DFT results

Calculations on the (001) face of As2BaNi2 (space group C2/m, No. 12) (7.8 Å thick film) with DFT (PBE) yield an E_surf of 0.6 J m⁻².